Computed values

Crystal; Symmetry; Theory; E_form [eV/atom]
VNbN₂; No. 187; GGA-PBEsol; -1.33